Computed values

ωB97M-V/SMD//B3LYP-D4 run on first transition state of silicon wet etching by OH⁻, modelled as aqueous cleavage of the Si-Si bond of the cluster Si(SiH3)(OH)2-SiH3, 4 further explicit waters, etchant at 1 mol/L, associative path; at this point: Si-O forms finished: Si-Si WBO (bond to leaving group) = 0.92, central Si atomic charge (IAO) = 1.08 e, IAO atomic charge on the departing Si atom = 0.31 e, Wiberg bond index of the forming Si–O bond = 0.20